Calculated properties

HSE03 gives Fe₂Co₂Si (space group R3̄m, rhombohedral) (with the lattice vectors of Fe₂Co₂Al) a magnetization M of 1.8 μB/atom.